DFT results

compound; case; theory; remark; result
hydrogenated amorphous silicon carbonitride (SiCN:H) with 39% H (modelled as Si36N22C28H54); reaction Si-N + H2S → Si-SH + H-N of one molecule with one Si-N bond, at one 1.79 Å bond picked for a low product, with the attacked Si bonded to 4 N, and the leaving N to 3 Si at angles of 112° and 127° to the bond; r²SCAN on r²SCAN+rVV10 geometries; "the same calculation in r2SCAN+rVV10 missed its lab check on reaction energies; the glass is a bond-switching model"; product-state energy with the free molecule plus empty glass as the zero of energy (negative = more stable) -0.96 eV
CF3COOH adsorbed on bare cubic TaN(100), distorted; coverage 0.65 per nm², intact; rev-vdW-DF2; "the same calculation in r2SCAN+rVV10 missed its lab check; the thin slab distorts; the surface is metastable, as it has a lower form"; adsorbate binding energy E_b (more negative = stronger binding) -2.24 eV
diamond cubic Si; chlorine interstitial, net spin 0 μB at charge +1 and 1 μB at charge 0; r²SCAN; "depends on the cell's size; such values missed their lab check"; full width at half maximum of the emission band at 0 K for hole capture at charge 0 0.07 eV
amorphous indium gallium zinc oxide with an atomic ratio of In:Ga:Zn = 10:1:1; "O atom (bonded to 3 In; 2.77 Å from the defect) at an O vacancy holding one H (charge -1; as H on metal; the missing O was bonded to 3 In; nearest metals In at 2.1 Å, In at 2.2 Å, In at 2.4 Å, Ga at 2.9 Å and In at 3.5 Å)"; HSE06 on r²SCAN geometries; "such values missed their lab check; a learned potential made the glass; it may ionize in a larger cell; metals trap two of the electrons, and in HSE06 such forms are almost never as stable as charge +1; includes a lasting rearrangement of the glass"; ¹⁷O quadrupole coupling constant (C_Q) 5.67 MHz
isolated neutral Na–Bi atom pair; lowest electronic state found, relative to the separate atoms; scalar-relativistic LDA; "not checked against measurements; lacks spin-orbit coupling, which matters here"; "interaction energy at a separation of 1.5 Å 15.41 eV; interaction energy at a separation of 1.6 Å 10.70 eV; interaction energy at a separation of 1.8 Å 5.008 eV; interaction energy at a separation of 2 Å 1.989 eV; interaction energy at a separation of 2.2 Å 0.124 eV; interaction energy at a separation of 2.4 Å -0.873 eV"
hydroxylated m-HfO2(-111) with terminal and bridging OH coverages of 2.3 and 2.3 nm⁻²; "surface O atom (bonded to 3 Hf, and to Hf of the adsorbate; 1.2 Å below the adsorbate-free surface's top heavy atom) beside the adsorbed product of the step O-Hf(NMe2)3* + O3 → O-Hf(NMe2)2(NMeCH2-OOOH)* (earlier: Hf(NMe2)4 binds at O-H and loses NMe2 as HNMe2), coverage 0.76 per nm²"; PBEsol ΔSCF on r²SCAN+rVV10 geometries; "its lab check passed, but had no case like this; the product may have lower forms"; "BE(O 1s) relative to E_vac of the surface prior to adsorption (single-line experimental calibration) 535.13 eV; binding energy offset of the oxygen 1s photoemission peak from the substrate's own peak -0.22 eV"
amorphous In-Ga-Zn oxide (In:Ga:Zn = 2:1:1); "O atom (bonded to 2 In, 1 Ga and 1 Zn; 3.36 Å from the defect) at interstitial H (charge -1; as H on metal; nearest metals In at 1.8 Å, In at 2.3 Å, Zn at 2.4 Å, Zn at 3.0 Å and Zn at 3.1 Å)"; HSE06 on r²SCAN geometries; "such values missed their lab check; a learned potential made the glass; usually not the lowest form at this charge; the sign means little, as η is near 1"; ¹⁷O quadrupole coupling constant (C_Q) -1.43 MHz
the aqueous cleavage of the Si-C bond of Si(OSiH3)2(OH)-CH3 (a cluster model of a low-k organosilicate) by F⁻; 3 further explicit waters, etchant at 1 mol/L, associative path; PBE0-D3(BJ)/SMD//B3LYP-D4; this method missed its lab check; "Gibbs free energy of the reactant complex relative to the separated reactants at 25 °C 26.8 kJ mol⁻¹; Gibbs free energy of the first transition state (Si-F bond formation) relative to the separated reactants at 25 °C 64.9 kJ mol⁻¹; G_rel of the intermediate (adduct, 25 °C, separated reactants as reference) 53.2 kJ mol⁻¹; Gibbs energy of the Si–C cleavage/H-transfer transition state (TS2) at 25 °C measured from the reactants at infinite separation 170.6 kJ mol⁻¹; Gibbs free energy change from the separated reactants to the product complex at 25 °C -51.3 kJ mol⁻¹"
amorphous indium-zinc oxide (2:1 In:Zn); defect-free, quenched sample 1; HSE06 ΔSCF on r²SCAN geometries; "such values missed their lab check; a learned potential made the glass"; "mean O 1s − In 3d core-level binding energy difference minus that of crystalline In2O3 -0.13 eV; mean O 1s − Zn 2p core-level binding energy difference minus that of crystalline ZnO -0.54 eV"
alpha-quartz O2Si; hydrogen interstitial complexed with an arsenic substitutional on silicon, charge +1, spin 1/2, about C1 symmetry, nucleus: O with 1 Si at 1.66 Å and 1 As at 1.73 Å, 1.73 Å from the atom with the most spin; DD-PBE0 on HSE06 geometries; this charge is never the stable one; "isotropic part of the ¹⁷O hyperfine tensor -62.6 MHz; b(¹⁷O) in A∥ = a + 2b -38.6 MHz; ¹⁷O quadrupolar coupling constant C_Q -7.69 MHz; Voronoi spin population of the atom 0.205 electrons"
porous OSG (SiCOH) network of composition Si27C18O45H54 with three Si atoms for every two methyl groups; reaction Si-O + HBr → Si-Br + H-O of one molecule with one Si-O bond, at one 1.62 Å bond picked as typical, with the attacked Si bonded to 3 O and 1 C, and the leaving O to 2 Si at an angle of 141° to the bond; r²SCAN on r²SCAN+rVV10 geometries; "barely checked against measurements; the glass is a bond-switching model; probably about 0.2 eV too low, to judge by coupled cluster on molecules"; "reaction barrier measured from the free molecule and the empty glass 1.28 eV; transition-state energy above the molecule's lowest state beside the bond 1.48 eV"
gas-phase dissociation MoCl4(NCMe)2 → MoCl4(NCMe) + MeCN; NCMe: acetonitrile; PBE0-D3(BJ)//ωB97X-D3(BJ); not checked against measurements; bond dissociation energy D_0 0.56 eV
cyclo[C(CH2)CHCHCHCH] on Si-terminated PtSi(011) (axes b < a < c); -; rev-vdW-DF2; this method missed its lab check; "adsorption energy ΔE_ads (exothermic negative) -2.81 eV; formation energy referenced to gas-phase CH4 and H2 5.03 eV"
substitutional Al on the Ni site in amorphous Ni55W45; mean over sites; PBEsol on r²SCAN geometries; "not checked against measurements; a learned potential made the glass; only 2 sites gave a value; sites were chosen for an easy hop of the host's atom"; attractive interaction energy with a neighbouring Ni vacancy (negative if repulsive) -0.12 eV
gaseous PH2(OEt); name: ethoxyphosphine; binary-encounter-Bethe (BEB) theory on Hartree-Fock orbitals with an ωB97M-V threshold; not checked against measurements; "electron-impact ionisation rate coefficient for Maxwellian electrons at kT = 2 eV 2.2e-16 m³/s; electron-impact ionisation rate coefficient for Maxwellian electrons at kT = 3 eV 1.8e-15 m³/s; electron-impact ionisation rate coefficient for Maxwellian electrons at kT = 5 eV 1.3e-14 m³/s; electron-impact ionisation rate coefficient for Maxwellian electrons at kT = 10 eV 6.9e-14 m³/s"
isolated neutral Pd–Bi atom pair; lowest electronic state found, head-on collision, by centre-of-mass energy; scalar-relativistic MP2; "not checked against measurements; lacks spin-orbit coupling, which matters here"; "r_min(E = 1 eV) 2.000 Å; r_min(E = 3 eV) 1.905 Å; r_min(E = 10 eV) 1.741 Å; r_min(E = 30 eV) 1.535 Å; r_min(E = 100 eV) 1.273 Å"
an isolated pair of neutral Mn and I atoms; lowest electronic state found, the interaction energy over the bare nuclei's repulsion; scalar-relativistic r²SCAN; not checked against measurements; "Coulomb screening factor for atoms 0.3 Å apart 0.131; Coulomb screening factor for atoms 0.35 Å apart 0.103; Coulomb screening factor for atoms 0.4 Å apart 0.0828; Coulomb screening factor for atoms 0.45 Å apart 0.0673; Coulomb screening factor for atoms 0.5 Å apart 0.0541; Coulomb screening factor for atoms 0.6 Å apart 0.0349"
isolated neutral K–Tc atom pair; lowest electronic state found, head-on collision, by centre-of-mass energy; scalar-relativistic Hartree-Fock; not checked against measurements; "r_min(E = 3 eV) 2.212 Å; r_min(E = 10 eV) 1.727 Å; r_min(E = 30 eV) 1.384 Å; r_min(E = 100 eV) 1.056 Å; r_min(E = 300 eV) 0.811 Å; r_min(E = 1000 eV) 0.569 Å"
the reaction WO(OH)Cl2* + H* → WOCl2* + H2O* on Si-terminated tetragonal WSi2(112); -; optB88-vdW//rev-vdW-DF2; "the same calculation in rev-vdW-DF2 missed its lab check; the surface itself rearranges; the saddle is only one stage's, and another may be higher; DFT didn't follow the whole path"; activation energy E_a (reference: reactants adsorbed separately) 2.14 eV
[Co(C6H5O7)(H2O)3]⁻ anion in water; "octahedral, quartet, ligand bound by 1 alcohol OH and 2 carboxyl O, protonated at coordinated alcohol O; ligand, in any protonation state: citrate"; ωB97M-V/SMD//B3LYP-D4 with 12 explicit outer waters; -; total intrinsic atomic orbital (IAO) charge on the outer waters -0.18 e
B20 AlPd; (001) top surface, current in that plane and perpendicular to [100], single crystal with fully diffuse surfaces; r²SCAN + a Boltzmann size-effect model; "not checked against measurements; its bulk resistivity comes from a calculation that missed its lab check; leaves out conduction by topological surface states"; "resistivity of a 5 nm wide square wire at 295 K 47.5 μΩ·cm; resistivity of a 10 nm wide square wire at 295 K 31.5 μΩ·cm; resistivity of a 20 nm wide square wire at 295 K 22.7 μΩ·cm"
glassy In2O3; "O atom (bonded to 4 In; 3.94 Å from the defect) at an O vacancy (charge 0; the missing O was bonded to 4 In; nearest metals In at 1.6 Å, In at 1.8 Å, In at 2.4 Å, In at 2.5 Å and In at 3.7 Å)"; LAK on r²SCAN geometries; "such values missed their lab check; a learned potential made the glass; the sign means little, as η is near 1"; ¹⁷O quadrupole coupling constant (C_Q) 1.42 MHz
gaseous GaMe2(NEt2); name: (diethylamido)dimethylgallium; binary-encounter-Bethe (BEB) theory on Hartree-Fock orbitals with an ωB97M-V threshold; not checked against measurements; "electron-impact ionisation rate coefficient for Maxwellian electrons at kT = 2 eV 6.7e-16 m³/s; electron-impact ionisation rate coefficient for Maxwellian electrons at kT = 3 eV 4.6e-15 m³/s; electron-impact ionisation rate coefficient for Maxwellian electrons at kT = 5 eV 2.8e-14 m³/s; electron-impact ionisation rate coefficient for Maxwellian electrons at kT = 10 eV 1.5e-13 m³/s"
amorphous Ga2O3; O atom (bonded to 3 Ga at 1.83 to 1.95 Å) (the higher in coupling of 2 such), defect-free, quenched sample 1; LAK on r²SCAN geometries; "such values missed their lab check; a learned potential made the glass"; ¹⁷O quadrupole coupling constant (C_Q) 4.10 MHz
decomposition of surface-bound CHCCHC to 2 surface-bound CHC fragments on the Ru(10-11) facet; -; harmonic transition-state theory on optB88-vdW//rev-vdW-DF2; the same calculation in rev-vdW-DF2 missed its lab check on barriers; "log10 k_fwd (s⁻¹) at 200 °C 4.3; log10 k_fwd (s⁻¹) at 300 °C 6.0; log10 k_fwd (s⁻¹) at 400 °C 7.2; base-10 logarithm of the per-site reverse rate constant in s⁻¹ at 300 °C and unit coverages 3.2"
amorphous indium gallium zinc oxide with an atomic ratio of In:Ga:Zn = 1:3:2; "O atom (bonded to 3 Ga; 2.85 Å from the defect) at an O vacancy holding two H (charge +2; as one H on metal and a hydroxyl; the missing O was bonded to 1 In, 1 Ga and 2 Zn; nearest metals Ga at 1.7 Å, Zn at 2.1 Å, Zn at 2.3 Å, In at 2.8 Å and Ga at 3.5 Å)"; r²SCAN; "not checked against measurements; a learned potential made the glass; without the cell's charged background, about 0.2 eV higher per unit of positive charge; with the core hole its sign may differ"; "O 1s binding energy shift without final-state effects, relative to the O average in the defect-free film 1.02 eV; O 1s binding energy shift without final-state effects, relative to the same atom in the absence of the defect -0.01 eV"
amorphous In-Zn oxide (In:Zn = 1:5); "Zn atom (bonded to 4 O; 2.69 Å from the defect) (the lower in shift of 2 such) at interstitial H (charge -1; as H on metal; nearest metals Zn at 1.6 Å, Zn at 1.7 Å, Zn at 2.7 Å, Zn at 2.7 Å and Zn at 2.8 Å)"; r²SCAN; "not checked against measurements; a learned potential made the glass; usually not the lowest form at this charge; without the cell's charged background, about 0.2 eV higher per unit of positive charge; with the core hole its sign may differ"; "Zn 1s binding energy shift without final-state effects, relative to the Zn average in the defect-free film -0.20 eV; Zn 1s binding energy shift without final-state effects, relative to the same atom in the absence of the defect -0.11 eV"
Co6 cluster adsorbed on clean TiC(100); lowest form found, unreacted with the surface; r²SCAN+rVV10; "this method missed its lab check; rests on an intact structure that is metastable against reacting with the surface"; "energy to remove one atom from the cluster as an isolated adatom 1.32 eV; fragmentation energy into adsorbed clusters of 4 and 2 atoms 1.42 eV"
polar orthorhombic (Pca21) HfO2 with Sc on 3.12% of the cation sites and Nb on 3.12% of the cation sites; stress-free, one quasi-random Hf30ScNbO64 cell; r²SCAN+rVV10; -; "mean static relative permittivity at constant strain 21.5; ε_11^S (static, a = long axis) 19.2; static dielectric tensor component ε_22 at constant strain 23.4; low-frequency dielectric constant along [001], the polar axis, at constant strain 21.9"
β-Si3N4(0001) terminated with 6.0 NH2 and 6.0 NH groups per nm²; "reaction Hf-N-H* + Ti(NMe2)4 → Hf-N-Ti(NMe2)3* + HNMe2 (next cycle's ligand exchange; following N-H* + HfCl4 → N-HfCl3* + HCl and then N-HfCl3* + NH3 → N-HfCl2(NH2)* + HCl and then N-HfCl2(NH2)* + NH3 → N-HfCl(NH2)2* + HCl and then N-HfCl(NH2)2* + NH3 → N-Hf(NH2)3* + HCl; the grafted Hf is bonded to one N and two NH2 of the surface), 1.50 nm² cell"; rev-vdW-DF2//r²SCAN+rVV10; r2SCAN+rVV10 missed its lab check on barriers; "activation barrier from the adsorbed state 0.64 eV; E_TS relative to separated reactants 0.07 eV; reverse barrier from the adsorbed products 0.76 eV; E_a,overall incl. desorption (largest energy increase from any state to a later one) 0.64 eV"
amorphous indium gallium zinc oxide with an atomic ratio of In:Ga:Zn = 5:1:3; O atom (bonded to 3 In and 1 Zn at 2.07 to 2.18 Å), defect-free, quenched sample 4; r²SCAN; "such values missed their lab check; a learned potential made the glass; the sign means little, as η is near 1"; "¹⁷O quadrupole coupling constant (C_Q) -2.19 MHz; electric field gradient asymmetry parameter 0.98"
heavily tellurium-doped 4H-SiC (P6_3mc) with 0.781% silicon-site substitution (3.8×10²⁰ cm⁻³); periodic array of neutral dopants, site beside 4 C (hexagonal), at the undoped r2SCAN lattice, site symmetry 3m; r²SCAN; "not checked against measurements; another form is close in energy, and other methods may prefer it"; "c-axis strain ε_c for an unconstrained cell 0.031 %; lattice strain perpendicular to the c axis upon cell relaxation 0.196 %; (Δa/a)/N_dopant 3.73 Å^3; calculated band gap change due to dopant-induced lattice strain alone 0.009 eV"